1. C8H8Cl4 in #14: PBEsol+D3 average electron effective mass 2.69 m_e
2. AgPbSeF in #129, -1% biaxial strain in the (001) plane: PBEsol (remark: doubtful: two programs disagree under PBEsol) average electron effective mass 0.67 m_e
3. hafnium platinum oxide HfPtO4 in #109: SCAN average electron effective mass 1.00 m_e
4. titanium manganese iridium germanide TiMnIrGe in #216: HISS average electron effective mass 0.52 m_e
5. SrCdYTaO6 in #216, on the lattice of SrMgYTaO6: SCAN average electron effective mass 0.71 m_e
6. Hf2SnSiO8 in #44: r²SCAN average electron effective mass 0.44 m_e
7. C7H10O5 in #4, at 6 GPa: GLLB-SC average electron effective mass 5.09 m_e
8. low cristobalite (silicon dioxide), +4.5% shear strain between [001] and [110]: rMS-RPBEl average electron effective mass 0.56 m_e [experimental value: SiO2 (amorphous): electron mass 0.5 m_e (film, tunnelling effective mass, thermally grown thin oxide, Fowler-Nordheim tunnelling)]